Relaxed structures from a DFT study of MoH2Cp2 adsorbed on Si-terminated tetragonal MoSi2(112) precovered with 4.8 I per nm²

They can include metastable forms and reference structures, such as a clean host or a free molecule. Learned potentials proposed many of the starting structures, and made any amorphous part.

A slab (I8Mo32Si80), relaxed in rev-vdW-DF2 with the first 64 atoms held:
120
Lattice="12.8556 0 0 -0.0108 12.8556 0 0 0 25" pbc="T T F"
Si 0.033 0.033 6
Si 6.461 0.033 6
Si 3.244 3.247 6
Si 9.672 3.247 6
Si 0.028 6.461 6
Si 6.456 6.461 6
Si 3.239 9.675 6
Si 9.667 9.675 6
Si 4.03 0.817 6.673
Si 10.458 0.817 6.673
Si 0.814 4.031 6.673
Si 7.242 4.031 6.673
Si 4.025 7.245 6.673
Si 10.453 7.245 6.673
Si 0.808 10.459 6.673
Si 7.236 10.459 6.673
Mo 1.63 1.631 7.321
Mo 8.058 1.631 7.321
Mo 4.841 4.845 7.321
Mo 11.269 4.845 7.321
Mo 1.624 8.059 7.321
Mo 8.052 8.059 7.321
Mo 4.836 11.273 7.321
Mo 11.263 11.273 7.321
Si 5.657 2.445 7.968
Si 12.085 2.445 7.968
Si 2.44 5.659 7.968
Si 8.868 5.659 7.968
Si 5.652 8.873 7.968
Si 12.079 8.873 7.968
Si 2.435 12.087 7.968
Si 8.863 12.087 7.968
Si 0.015 0.015 8.641
Si 6.443 0.015 8.641
Si 3.226 3.229 8.641
Si 9.654 3.229 8.641
Si 0.01 6.443 8.641
Si 6.438 6.443 8.641
Si 3.221 9.657 8.641
Si 9.649 9.657 8.641
Mo 4.042 0.829 9.289
Mo 10.47 0.829 9.289
Mo 0.826 4.043 9.289
Mo 7.253 4.043 9.289
Mo 4.037 7.257 9.289
Mo 10.465 7.257 9.289
Mo 0.82 10.471 9.289
Mo 7.248 10.471 9.289
Si 1.642 1.643 9.937
Si 8.069 1.643 9.937
Si 4.853 4.857 9.937
Si 11.281 4.857 9.937
Si 1.636 8.071 9.937
Si 8.064 8.071 9.937
Si 4.847 11.285 9.937
Si 11.275 11.285 9.937
Si 5.639 2.427 10.609
Si 12.066 2.427 10.609
Si 2.422 5.641 10.609
Si 8.85 5.641 10.609
Si 5.633 8.855 10.609
Si 12.061 8.855 10.609
Si 2.417 12.069 10.609
Si 8.845 12.069 10.609
Mo 0.02 0.012 11.249
Mo 6.443 0.013 11.249
Mo 3.224 9.654 11.248
Mo 9.653 9.653 11.249
Mo 3.22 3.249 11.269
Mo 9.653 3.227 11.25
Mo 0.034 6.438 11.261
Mo 6.429 6.444 11.258
Si 3.995 7.26 11.832
Si 4.028 0.808 11.862
Si 10.45 0.802 11.855
Si 0.801 4.038 11.863
Si 7.233 4.027 11.865
Si 10.444 7.235 11.861
Si 0.805 10.446 11.858
Si 7.241 10.458 11.854
Si 1.633 1.611 12.736
Si 8.068 1.622 12.741
Si 4.852 4.829 12.741
Si 8.068 8.068 12.748
Si 11.278 4.83 12.773
Si 1.632 8.068 12.789
Si 4.847 11.279 12.76
Si 11.271 11.272 12.768
Mo 5.633 2.408 13.136
Mo 12.047 2.391 13.117
Mo 8.848 5.621 13.132
Mo 12.05 8.843 13.131
Mo 5.639 8.864 13.125
Mo 2.409 12.055 13.131
Mo 8.835 12.054 13.129
Mo 2.397 5.622 13.281
Si 0.054 0.016 13.849
Si 6.492 0.023 13.846
Si 9.712 3.223 13.848
Si 0.006 6.453 13.833
Si 3.26 9.682 13.846
Si 9.693 9.663 13.848
Si 3.288 3.183 13.855
Si 6.567 6.411 13.853
Si 4.297 7.091 14.256
Si 0.892 3.683 14.445
Si 0.811 10.377 14.45
Si 4.074 0.655 14.469
Si 10.468 0.692 14.454
Si 7.338 3.814 14.464
Si 10.481 7.102 14.472
Si 7.258 10.358 14.454
I 2.98 6.226 16.203
I 10.377 0.579 16.943
I 0.606 3.549 16.93
I 7.182 10.235 16.946
I 0.78 10.282 16.945
I 4.04 0.645 16.962
I 7.222 3.888 16.958
I 10.468 7.081 16.967

A slab (I8Mo32Si80), relaxed in rev-vdW-DF2 with the first 64 atoms held:
120
Lattice="12.8556 0 0 -0.0108 12.8556 0 0 0 25" pbc="T T F"
Si 0.033 0.033 6
Si 6.461 0.033 6
Si 3.244 3.247 6
Si 9.672 3.247 6
Si 0.028 6.461 6
Si 6.456 6.461 6
Si 3.239 9.675 6
Si 9.667 9.675 6
Si 4.03 0.817 6.673
Si 10.458 0.817 6.673
Si 0.814 4.031 6.673
Si 7.242 4.031 6.673
Si 4.025 7.245 6.673
Si 10.453 7.245 6.673
Si 0.808 10.459 6.673
Si 7.236 10.459 6.673
Mo 1.63 1.631 7.321
Mo 8.058 1.631 7.321
Mo 4.841 4.845 7.321
Mo 11.269 4.845 7.321
Mo 1.624 8.059 7.321
Mo 8.052 8.059 7.321
Mo 4.836 11.273 7.321
Mo 11.263 11.273 7.321
Si 5.657 2.445 7.968
Si 12.085 2.445 7.968
Si 2.44 5.659 7.968
Si 8.868 5.659 7.968
Si 5.652 8.873 7.968
Si 12.079 8.873 7.968
Si 2.435 12.087 7.968
Si 8.863 12.087 7.968
Si 0.015 0.015 8.641
Si 6.443 0.015 8.641
Si 3.226 3.229 8.641
Si 9.654 3.229 8.641
Si 0.01 6.443 8.641
Si 6.438 6.443 8.641
Si 3.221 9.657 8.641
Si 9.649 9.657 8.641
Mo 4.042 0.829 9.289
Mo 10.47 0.829 9.289
Mo 0.826 4.043 9.289
Mo 7.253 4.043 9.289
Mo 4.037 7.257 9.289
Mo 10.465 7.257 9.289
Mo 0.82 10.471 9.289
Mo 7.248 10.471 9.289
Si 1.642 1.643 9.937
Si 8.069 1.643 9.937
Si 4.853 4.857 9.937
Si 11.281 4.857 9.937
Si 1.636 8.071 9.937
Si 8.064 8.071 9.937
Si 4.847 11.285 9.937
Si 11.275 11.285 9.937
Si 5.639 2.427 10.609
Si 12.066 2.427 10.609
Si 2.422 5.641 10.609
Si 8.85 5.641 10.609
Si 5.633 8.855 10.609
Si 12.061 8.855 10.609
Si 2.417 12.069 10.609
Si 8.845 12.069 10.609
Mo 0.016 0.015 11.25
Mo 6.443 0.016 11.248
Mo 9.65 3.232 11.25
Mo 6.434 6.447 11.246
Mo 9.651 9.654 11.25
Mo 3.221 3.25 11.267
Mo 0.033 6.437 11.261
Mo 3.223 9.65 11.256
Si 4.036 7.22 11.831
Si 4.025 0.81 11.861
Si 10.445 0.806 11.855
Si 0.798 4.041 11.861
Si 7.228 4.028 11.86
Si 10.441 7.236 11.861
Si 0.805 10.449 11.862
Si 7.238 10.461 11.854
Si 1.625 1.617 12.732
Si 4.853 11.278 12.744
Si 8.057 1.636 12.757
Si 11.273 4.838 12.784
Si 4.847 4.851 12.781
Si 1.615 8.069 12.757
Si 8.067 8.059 12.768
Si 11.258 11.282 12.754
Mo 5.627 2.412 13.135
Mo 12.042 2.395 13.118
Mo 8.836 5.628 13.13
Mo 12.047 8.846 13.131
Mo 5.646 8.859 13.123
Mo 2.403 12.062 13.135
Mo 8.831 12.057 13.13
Mo 2.401 5.622 13.281
Si 6.482 0.025 13.845
Si 3.272 3.178 13.843
Si 9.669 3.257 13.847
Si 0.007 6.458 13.847
Si 6.466 6.466 13.842
Si 9.691 9.668 13.847
Si 0.023 0.053 13.851
Si 3.201 9.761 13.852
Si 3.923 7.473 14.265
Si 0.866 3.713 14.445
Si 4.064 0.668 14.473
Si 10.352 0.81 14.454
Si 7.177 4.008 14.457
Si 10.472 7.113 14.468
Si 7.259 10.358 14.453
Si 0.63 10.522 14.458
I 3.023 6.176 16.21
I 10.267 0.696 16.944
I 0.612 3.548 16.933
I 7.155 10.263 16.945
I 4.035 0.673 16.967
I 7.099 3.996 16.953
I 10.441 7.083 16.963
I 0.686 10.393 16.951

A slab (I8Mo32Si80), relaxed in rev-vdW-DF2 with the first 64 atoms held:
120
Lattice="12.8556 0 0 -0.0108 12.8556 0 0 0 25" pbc="T T F"
Si 0.033 0.033 6
Si 6.461 0.033 6
Si 3.244 3.247 6
Si 9.672 3.247 6
Si 0.028 6.461 6
Si 6.456 6.461 6
Si 3.239 9.675 6
Si 9.667 9.675 6
Si 4.03 0.817 6.673
Si 10.458 0.817 6.673
Si 0.814 4.031 6.673
Si 7.242 4.031 6.673
Si 4.025 7.245 6.673
Si 10.453 7.245 6.673
Si 0.808 10.459 6.673
Si 7.236 10.459 6.673
Mo 1.63 1.631 7.321
Mo 8.058 1.631 7.321
Mo 4.841 4.845 7.321
Mo 11.269 4.845 7.321
Mo 1.624 8.059 7.321
Mo 8.052 8.059 7.321
Mo 4.836 11.273 7.321
Mo 11.263 11.273 7.321
Si 5.657 2.445 7.968
Si 12.085 2.445 7.968
Si 2.44 5.659 7.968
Si 8.868 5.659 7.968
Si 5.652 8.873 7.968
Si 12.079 8.873 7.968
Si 2.435 12.087 7.968
Si 8.863 12.087 7.968
Si 0.015 0.015 8.641
Si 6.443 0.015 8.641
Si 3.226 3.229 8.641
Si 9.654 3.229 8.641
Si 0.01 6.443 8.641
Si 6.438 6.443 8.641
Si 3.221 9.657 8.641
Si 9.649 9.657 8.641
Mo 4.042 0.829 9.289
Mo 10.47 0.829 9.289
Mo 0.826 4.043 9.289
Mo 7.253 4.043 9.289
Mo 4.037 7.257 9.289
Mo 10.465 7.257 9.289
Mo 0.82 10.471 9.289
Mo 7.248 10.471 9.289
Si 1.642 1.643 9.937
Si 8.069 1.643 9.937
Si 4.853 4.857 9.937
Si 11.281 4.857 9.937
Si 1.636 8.071 9.937
Si 8.064 8.071 9.937
Si 4.847 11.285 9.937
Si 11.275 11.285 9.937
Si 5.639 2.427 10.609
Si 12.066 2.427 10.609
Si 2.422 5.641 10.609
Si 8.85 5.641 10.609
Si 5.633 8.855 10.609
Si 12.061 8.855 10.609
Si 2.417 12.069 10.609
Si 8.845 12.069 10.609
Mo 0.015 0.015 11.249
Mo 6.443 0.015 11.249
Mo 3.226 3.229 11.249
Mo 9.654 3.229 11.249
Mo 0.01 6.443 11.249
Mo 6.437 6.443 11.249
Mo 3.221 9.657 11.249
Mo 9.649 9.657 11.249
Si 4.024 0.81 11.863
Si 10.451 0.811 11.863
Si 0.807 4.025 11.863
Si 7.235 4.024 11.863
Si 4.018 7.239 11.863
Si 10.447 7.238 11.863
Si 0.802 10.452 11.863
Si 7.229 10.453 11.863
Si 1.633 1.635 12.766
Si 8.061 1.634 12.766
Si 4.845 4.848 12.767
Si 11.272 4.848 12.765
Si 1.628 8.062 12.766
Si 8.056 8.062 12.766
Si 4.839 11.276 12.766
Si 11.267 11.276 12.766
Mo 5.627 2.415 13.133
Mo 12.055 2.415 13.133
Mo 2.41 5.629 13.133
Mo 8.838 5.629 13.133
Mo 5.622 8.843 13.133
Mo 12.049 8.843 13.133
Mo 2.405 12.057 13.133
Mo 8.833 12.057 13.133
Si 0.042 0.041 13.845
Si 6.469 0.041 13.844
Si 3.252 3.255 13.845
Si 9.68 3.254 13.844
Si 0.035 6.469 13.844
Si 6.464 6.469 13.845
Si 3.247 9.682 13.844
Si 9.675 9.683 13.845
Si 3.98 0.773 14.462
Si 10.415 0.765 14.462
Si 0.766 3.984 14.462
Si 7.196 3.982 14.462
Si 3.982 7.194 14.462
Si 10.403 7.2 14.462
Si 0.763 10.41 14.462
Si 7.189 10.412 14.462
I 3.937 0.729 16.951
I 10.372 0.723 16.951
I 0.72 3.945 16.951
I 7.157 3.935 16.951
I 3.938 7.151 16.951
I 10.361 7.156 16.951
I 0.723 10.364 16.951
I 7.143 10.372 16.951

A slab (C10H12I8Mo33Si80), relaxed in rev-vdW-DF2 with the first 64 atoms held:
143
Lattice="12.8556 0 0 -0.0108 12.8556 0 0 0 30" pbc="T T F"
Si 0.033 0.033 6
Si 6.461 0.033 6
Si 3.244 3.247 6
Si 9.672 3.247 6
Si 0.028 6.461 6
Si 6.456 6.461 6
Si 3.239 9.675 6
Si 9.667 9.675 6
Si 4.03 0.817 6.673
Si 10.458 0.817 6.673
Si 0.814 4.031 6.673
Si 7.242 4.031 6.673
Si 4.025 7.245 6.673
Si 10.453 7.245 6.673
Si 0.808 10.459 6.673
Si 7.236 10.459 6.673
Mo 1.63 1.631 7.321
Mo 8.058 1.631 7.321
Mo 4.841 4.845 7.321
Mo 11.269 4.845 7.321
Mo 1.624 8.059 7.321
Mo 8.052 8.059 7.321
Mo 4.836 11.273 7.321
Mo 11.263 11.273 7.321
Si 5.657 2.445 7.968
Si 12.085 2.445 7.968
Si 2.44 5.659 7.968
Si 8.868 5.659 7.968
Si 5.652 8.873 7.968
Si 12.079 8.873 7.968
Si 2.435 12.087 7.968
Si 8.863 12.087 7.968
Si 0.015 0.015 8.641
Si 6.443 0.015 8.641
Si 3.226 3.229 8.641
Si 9.654 3.229 8.641
Si 0.01 6.443 8.641
Si 6.438 6.443 8.641
Si 3.221 9.657 8.641
Si 9.649 9.657 8.641
Mo 4.042 0.829 9.289
Mo 10.47 0.829 9.289
Mo 0.826 4.043 9.289
Mo 7.253 4.043 9.289
Mo 4.037 7.257 9.289
Mo 10.465 7.257 9.289
Mo 0.82 10.471 9.289
Mo 7.248 10.471 9.289
Si 1.642 1.643 9.937
Si 8.069 1.643 9.937
Si 4.853 4.857 9.937
Si 11.281 4.857 9.937
Si 1.636 8.071 9.937
Si 8.064 8.071 9.937
Si 4.847 11.285 9.937
Si 11.275 11.285 9.937
Si 5.639 2.427 10.609
Si 12.066 2.427 10.609
Si 2.422 5.641 10.609
Si 8.85 5.641 10.609
Si 5.633 8.855 10.609
Si 12.061 8.855 10.609
Si 2.417 12.069 10.609
Si 8.845 12.069 10.609
Mo 6.444 0.017 11.242
Mo 9.644 9.66 11.242
Mo 0.018 0.026 11.254
Mo 3.231 3.228 11.271
Mo 9.655 3.237 11.26
Mo 0.022 6.433 11.285
Mo 6.443 6.437 11.259
Mo 3.224 9.646 11.251
Si 4.034 0.818 11.861
Si 10.441 0.818 11.857
Si 7.233 4.031 11.915
Si 4.015 7.235 11.875
Si 10.438 7.236 11.865
Si 0.807 10.447 11.851
Si 7.231 10.458 11.854
Si 0.823 4.04 11.977
Si 1.654 1.561 12.602
Si 8.058 1.639 12.737
Si 4.865 4.842 12.737
Si 11.25 4.791 12.727
Si 8.041 8.063 12.678
Si 4.845 11.262 12.719
Si 11.272 11.297 12.728
Si 1.635 8.068 12.753
Mo 5.64 8.853 13.134
Mo 12.035 8.896 13.095
Mo 2.403 12.028 13.107
Mo 8.831 12.054 13.127
Mo 5.622 2.39 13.17
Mo 12.048 2.369 13.154
Mo 2.477 5.646 13.185
Mo 8.846 5.643 13.161
Si 9.705 3.211 13.843
Si 12.6 6.612 13.785
Si 9.674 9.725 13.817
Si 6.517 12.844 13.818
Si 3.29 3.246 13.855
Si 6.54 6.444 13.853
Si 3.286 9.644 13.851
Si 0.076 12.843 13.854
Si 4.188 0.411 14.409
Si 10.545 0.575 14.442
Si 4.244 7.039 14.452
Si 10.255 7.444 14.48
Si 0.85 10.31 14.453
Si 7.243 10.339 14.466
Si 7.348 3.746 14.631
Si 1.05 2.927 14.68
H 9.099 5.571 15.825
I 1.101 5.82 15.764
H 5.074 2.535 16.03
H 8.314 2.698 16.224
H 7.053 0.736 16.56
H 6.459 4.761 16.63
C 8.997 5.215 16.848
I 4.081 12.299 16.756
H 10.496 3.53 16.946
I 10.567 0.34 16.974
C 5.608 2.422 16.97
I 4.369 7.151 17.018
I 10.743 7.89 16.952
I 7.436 10.231 16.984
I 0.891 10.262 16.966
I 1.36 2.256 17.111
C 6.643 1.477 17.243
Mo 7.483 3.637 17.38
C 9.742 4.145 17.434
H 7.494 6.652 17.706
C 8.141 5.788 17.842
C 5.361 3.184 18.153
H 4.612 3.966 18.255
C 7.07 1.681 18.578
C 9.307 4.021 18.776
C 8.328 5.038 19.029
H 7.871 1.135 19.071
C 6.272 2.727 19.143
H 9.65 3.273 19.487
H 7.811 5.202 19.972
H 6.358 3.109 20.158

A slab (C10H12I8Mo33Si80), relaxed in rev-vdW-DF2 with the first 64 atoms held:
143
Lattice="12.8556 0 0 -0.0108 12.8556 0 0 0 30" pbc="T T F"
Si 0.033 0.033 6
Si 6.461 0.033 6
Si 3.244 3.247 6
Si 9.672 3.247 6
Si 0.028 6.461 6
Si 6.456 6.461 6
Si 3.239 9.675 6
Si 9.667 9.675 6
Si 4.03 0.817 6.673
Si 10.458 0.817 6.673
Si 0.814 4.031 6.673
Si 7.242 4.031 6.673
Si 4.025 7.245 6.673
Si 10.453 7.245 6.673
Si 0.808 10.459 6.673
Si 7.236 10.459 6.673
Mo 1.63 1.631 7.321
Mo 8.058 1.631 7.321
Mo 4.841 4.845 7.321
Mo 11.269 4.845 7.321
Mo 1.624 8.059 7.321
Mo 8.052 8.059 7.321
Mo 4.836 11.273 7.321
Mo 11.263 11.273 7.321
Si 5.657 2.445 7.968
Si 12.085 2.445 7.968
Si 2.44 5.659 7.968
Si 8.868 5.659 7.968
Si 5.652 8.873 7.968
Si 12.079 8.873 7.968
Si 2.435 12.087 7.968
Si 8.863 12.087 7.968
Si 0.015 0.015 8.641
Si 6.443 0.015 8.641
Si 3.226 3.229 8.641
Si 9.654 3.229 8.641
Si 0.01 6.443 8.641
Si 6.438 6.443 8.641
Si 3.221 9.657 8.641
Si 9.649 9.657 8.641
Mo 4.042 0.829 9.289
Mo 10.47 0.829 9.289
Mo 0.826 4.043 9.289
Mo 7.253 4.043 9.289
Mo 4.037 7.257 9.289
Mo 10.465 7.257 9.289
Mo 0.82 10.471 9.289
Mo 7.248 10.471 9.289
Si 1.642 1.643 9.937
Si 8.069 1.643 9.937
Si 4.853 4.857 9.937
Si 11.281 4.857 9.937
Si 1.636 8.071 9.937
Si 8.064 8.071 9.937
Si 4.847 11.285 9.937
Si 11.275 11.285 9.937
Si 5.639 2.427 10.609
Si 12.066 2.427 10.609
Si 2.422 5.641 10.609
Si 8.85 5.641 10.609
Si 5.633 8.855 10.609
Si 12.061 8.855 10.609
Si 2.417 12.069 10.609
Si 8.845 12.069 10.609
Mo 0.003 6.45 11.244
Mo 9.644 9.663 11.243
Mo 0.021 0.021 11.259
Mo 6.446 0.007 11.278
Mo 3.239 3.22 11.293
Mo 9.659 3.224 11.253
Mo 6.431 6.455 11.264
Mo 3.253 9.658 11.275
Si 10.446 7.241 11.849
Si 7.238 10.459 11.812
Si 10.462 0.827 11.898
Si 0.789 4.019 11.863
Si 7.233 4.016 11.869
Si 4.019 7.245 11.858
Si 0.79 10.458 11.862
Si 4.035 0.828 11.978
Si 4.857 11.198 12.633
Si 1.606 1.566 12.723
Si 8.091 1.638 12.732
Si 4.835 4.821 12.713
Si 11.258 4.847 12.669
Si 8.065 8.037 12.706
Si 1.632 8.073 12.734
Si 11.273 11.28 12.731
Mo 8.858 5.631 13.131
Mo 2.377 5.669 13.088
Mo 12.043 8.839 13.125
Mo 8.841 12.061 13.146
Mo 5.698 2.425 13.18
Mo 12.059 2.422 13.158
Mo 2.397 12.012 13.156
Mo 5.627 8.803 13.274
Si 6.49 0.044 13.847
Si 2.866 3.386 13.804
Si 6.518 6.351 13.843
Si 0.028 6.516 13.823
Si 9.747 9.61 13.808
Si 0.061 12.835 13.846
Si 9.774 3.223 13.853
Si 3.261 9.619 13.865
Si 7.468 10.299 14.221
Si 7.505 3.751 14.452
Si 0.543 4.239 14.485
Si 4.153 6.818 14.451
Si 10.428 7.144 14.453
Si 0.94 10.137 14.455
Si 10.603 0.455 14.616
Si 4.23 12.619 14.684
I 4.321 2.678 15.74
H 12.465 2.102 15.871
I 6.505 9.047 16.16
H 7.988 12.373 16.154
H 11.479 12.111 16.279
H 9.784 10.341 16.383
H 9.731 1.396 16.5
C 12.271 1.759 16.885
I 7.65 3.814 17.025
I 0.873 4.707 16.98
I 4.162 6.643 16.994
I 10.359 7.202 16.991
I 0.977 9.812 16.984
C 8.572 12.126 17.036
H 0.825 0.011 17.105
C 9.517 11.067 17.147
I 4.457 12.104 17.194
Mo 10.645 0.254 17.368
C 0.072 0.669 17.535
H 10.769 3.266 17.623
C 11.376 2.385 17.813
C 8.531 12.827 18.277
C 10.085 11.117 18.447
H 7.909 0.829 18.493
C 12.407 0.59 18.85
H 10.859 10.448 18.817
C 11.459 1.653 19.023
C 9.464 12.195 19.15
H 12.661 12.695 19.591
H 10.889 1.857 19.926
H 9.679 12.488 20.175

A slab (C10H12I8Mo33Si80), relaxed in rev-vdW-DF2 with the first 64 atoms held:
143
Lattice="12.8556 0 0 -0.0108 12.8556 0 0 0 30" pbc="T T F"
Si 0.033 0.033 6
Si 6.461 0.033 6
Si 3.244 3.247 6
Si 9.672 3.247 6
Si 0.028 6.461 6
Si 6.456 6.461 6
Si 3.239 9.675 6
Si 9.667 9.675 6
Si 4.03 0.817 6.673
Si 10.458 0.817 6.673
Si 0.814 4.031 6.673
Si 7.242 4.031 6.673
Si 4.025 7.245 6.673
Si 10.453 7.245 6.673
Si 0.808 10.459 6.673
Si 7.236 10.459 6.673
Mo 1.63 1.631 7.321
Mo 8.058 1.631 7.321
Mo 4.841 4.845 7.321
Mo 11.269 4.845 7.321
Mo 1.624 8.059 7.321
Mo 8.052 8.059 7.321
Mo 4.836 11.273 7.321
Mo 11.263 11.273 7.321
Si 5.657 2.445 7.968
Si 12.085 2.445 7.968
Si 2.44 5.659 7.968
Si 8.868 5.659 7.968
Si 5.652 8.873 7.968
Si 12.079 8.873 7.968
Si 2.435 12.087 7.968
Si 8.863 12.087 7.968
Si 0.015 0.015 8.641
Si 6.443 0.015 8.641
Si 3.226 3.229 8.641
Si 9.654 3.229 8.641
Si 0.01 6.443 8.641
Si 6.438 6.443 8.641
Si 3.221 9.657 8.641
Si 9.649 9.657 8.641
Mo 4.042 0.829 9.289
Mo 10.47 0.829 9.289
Mo 0.826 4.043 9.289
Mo 7.253 4.043 9.289
Mo 4.037 7.257 9.289
Mo 10.465 7.257 9.289
Mo 0.82 10.471 9.289
Mo 7.248 10.471 9.289
Si 1.642 1.643 9.937
Si 8.069 1.643 9.937
Si 4.853 4.857 9.937
Si 11.281 4.857 9.937
Si 1.636 8.071 9.937
Si 8.064 8.071 9.937
Si 4.847 11.285 9.937
Si 11.275 11.285 9.937
Si 5.639 2.427 10.609
Si 12.066 2.427 10.609
Si 2.422 5.641 10.609
Si 8.85 5.641 10.609
Si 5.633 8.855 10.609
Si 12.061 8.855 10.609
Si 2.417 12.069 10.609
Si 8.845 12.069 10.609
Mo 0.04 6.432 11.245
Mo 9.653 9.652 11.239
Mo 0.04 0.01 11.264
Mo 6.436 0.009 11.266
Mo 9.655 3.229 11.261
Mo 3.23 3.25 11.261
Mo 6.425 6.463 11.303
Mo 3.242 9.681 11.257
Si 3.989 0.84 11.818
Si 10.457 0.803 11.848
Si 3.954 7.304 11.828
Si 0.798 4.025 11.852
Si 7.263 4.034 11.898
Si 10.453 7.222 11.861
Si 0.83 10.424 11.855
Si 7.236 10.466 11.868
Si 1.626 1.622 12.717
Si 8.074 1.638 12.7
Si 4.869 4.768 12.658
Si 11.294 4.816 12.74
Si 8.089 8.066 12.678
Si 4.849 11.235 12.688
Si 11.272 11.259 12.671
Si 1.645 8.045 12.849
Mo 5.645 2.406 13.137
Mo 12.037 2.387 13.12
Mo 12.053 8.822 13.102
Mo 8.875 12.045 13.129
Mo 2.369 5.581 13.244
Mo 8.873 5.614 13.17
Mo 2.371 12.073 13.233
Mo 5.653 8.852 13.273
Si 12.815 0.027 13.831
Si 3.285 3.165 13.835
Si 0.038 6.429 13.804
Si 9.814 9.635 13.831
Si 9.688 3.22 13.852
Si 6.691 6.461 13.919
Si 3.044 9.706 13.885
Si 6.632 12.81 13.859
Si 4.431 6.736 14.137
Si 4.405 0.471 14.182
Si 0.921 3.623 14.432
Si 7.604 10.102 14.444
Si 10.381 0.773 14.453
Si 10.642 6.994 14.473
Si 0.48 10.52 14.457
Si 7.292 3.758 14.6
I 4.67 9.585 15.949
H 4.804 2.58 15.996
H 8.539 5.963 16.006
I 2.815 0.061 16.093
I 2.968 6.145 16.142
H 8.08 2.861 16.226
H 6.81 0.809 16.501
H 6.123 4.759 16.562
H 10.146 3.933 16.81
C 5.314 2.439 16.946
I 10.424 0.675 17.009
I 0.656 3.481 16.975
C 8.509 5.475 16.977
I 11.267 7.19 16.961
I 8.076 9.975 16.978
I 0.444 10.432 16.992
C 6.37 1.514 17.204
Mo 7.153 3.707 17.402
C 9.368 4.413 17.4
C 5.043 3.166 18.148
C 7.663 5.845 18.07
H 6.946 6.662 18.069
H 4.265 3.915 18.269
C 6.787 1.694 18.546
C 9.028 4.094 18.734
H 7.603 1.16 19.026
C 5.96 2.704 19.133
C 7.979 4.977 19.151
H 9.476 3.298 19.325
H 7.513 4.989 20.133
H 6.025 3.053 20.16

A slab (C10H12I8Mo33Si80, net moment 0.5 μB), relaxed in rev-vdW-DF2 with the first 64 atoms held:
143
Lattice="12.8556 0 0 -0.0108 12.8556 0 0 0 30" pbc="T T F"
Si 0.033 0.033 6
Si 6.461 0.033 6
Si 3.244 3.247 6
Si 9.672 3.247 6
Si 0.028 6.461 6
Si 6.456 6.461 6
Si 3.239 9.675 6
Si 9.667 9.675 6
Si 4.03 0.817 6.673
Si 10.458 0.817 6.673
Si 0.814 4.031 6.673
Si 7.242 4.031 6.673
Si 4.025 7.245 6.673
Si 10.453 7.245 6.673
Si 0.808 10.459 6.673
Si 7.236 10.459 6.673
Mo 1.63 1.631 7.321
Mo 8.058 1.631 7.321
Mo 4.841 4.845 7.321
Mo 11.269 4.845 7.321
Mo 1.624 8.059 7.321
Mo 8.052 8.059 7.321
Mo 4.836 11.273 7.321
Mo 11.263 11.273 7.321
Si 5.657 2.445 7.968
Si 12.085 2.445 7.968
Si 2.44 5.659 7.968
Si 8.868 5.659 7.968
Si 5.652 8.873 7.968
Si 12.079 8.873 7.968
Si 2.435 12.087 7.968
Si 8.863 12.087 7.968
Si 0.015 0.015 8.641
Si 6.443 0.015 8.641
Si 3.226 3.229 8.641
Si 9.654 3.229 8.641
Si 0.01 6.443 8.641
Si 6.438 6.443 8.641
Si 3.221 9.657 8.641
Si 9.649 9.657 8.641
Mo 4.042 0.829 9.289
Mo 10.47 0.829 9.289
Mo 0.826 4.043 9.289
Mo 7.253 4.043 9.289
Mo 4.037 7.257 9.289
Mo 10.465 7.257 9.289
Mo 0.82 10.471 9.289
Mo 7.248 10.471 9.289
Si 1.642 1.643 9.937
Si 8.069 1.643 9.937
Si 4.853 4.857 9.937
Si 11.281 4.857 9.937
Si 1.636 8.071 9.937
Si 8.064 8.071 9.937
Si 4.847 11.285 9.937
Si 11.275 11.285 9.937
Si 5.639 2.427 10.609
Si 12.066 2.427 10.609
Si 2.422 5.641 10.609
Si 8.85 5.641 10.609
Si 5.633 8.855 10.609
Si 12.061 8.855 10.609
Si 2.417 12.069 10.609
Si 8.845 12.069 10.609
Mo 6.443 0.016 11.249
Mo 9.649 9.656 11.249
Mo 0.015 0.015 11.251
Mo 3.227 3.228 11.251
Mo 9.653 3.23 11.25
Mo 0.009 6.443 11.25
Mo 6.437 6.445 11.252
Mo 3.222 9.657 11.251
Si 4.023 0.813 11.863
Si 10.453 0.812 11.862
Si 0.806 4.024 11.861
Si 7.236 4.025 11.864
Si 4.02 7.239 11.853
Si 10.448 7.239 11.863
Si 0.802 10.454 11.864
Si 7.231 10.453 11.859
Si 1.631 1.634 12.764
Si 8.061 1.635 12.76
Si 4.844 4.848 12.765
Si 11.27 4.848 12.764
Si 1.627 8.061 12.763
Si 8.055 8.061 12.757
Si 4.837 11.277 12.755
Si 11.267 11.276 12.76
Mo 5.629 2.416 13.136
Mo 12.054 2.416 13.133
Mo 2.41 5.628 13.127
Mo 8.838 5.631 13.135
Mo 5.622 8.845 13.142
Mo 12.051 8.844 13.136
Mo 2.406 12.057 13.135
Mo 8.835 12.058 13.131
Si 0.04 0.042 13.847
Si 6.471 0.042 13.842
Si 3.251 3.253 13.847
Si 9.677 3.257 13.847
Si 0.033 6.468 13.846
Si 6.463 6.469 13.848
Si 3.243 9.686 13.847
Si 9.675 9.685 13.842
Si 3.968 7.203 14.425
Si 7.192 10.422 14.442
Si 3.994 0.761 14.461
Si 10.408 0.777 14.46
Si 0.764 3.987 14.457
Si 7.185 3.994 14.463
Si 10.394 7.211 14.461
Si 0.761 10.413 14.463
I 3.804 7.049 16.929
I 3.967 0.709 16.968
I 10.395 0.769 16.961
I 0.713 3.931 16.957
I 7.153 3.998 16.972
I 10.342 7.185 16.968
I 0.756 10.389 16.972
I 7.295 10.521 16.959
H 6.497 7.842 18.338
H 4.603 9.752 18.337
C 6.671 7.648 19.393
C 4.413 9.93 19.393
H 5.21 5.998 19.843
H 2.744 8.492 19.848
H 8.329 9.081 19.898
H 5.869 11.57 19.891
C 5.987 6.674 20.188
C 7.638 8.306 20.216
C 3.432 9.261 20.19
C 5.085 10.89 20.213
Mo 5.528 8.776 21.021
C 6.537 6.731 21.501
C 7.552 7.734 21.519
C 3.498 9.813 21.503
C 4.515 10.814 21.517
H 6.242 6.112 22.342
H 2.876 9.528 22.345
H 8.159 8.006 22.376
H 4.81 8.067 22.376
H 6.22 9.459 22.403
H 4.796 11.42 22.372
